Pd2Pt3 in I4/mmm | r2SCAN | net magnetic moment 0.3 μB per atom
Ti2FeCu in Fm-3m | r2SCAN | net magnetic moment 0.1 μB per atom
LiGdO2 in P21/c | r2SCAN | net magnetic moment 0.0 μB per atom
Ba8CoTi3Si8O32 in P4 | r²SCAN+U | net magnetic moment 0.1 μB per atom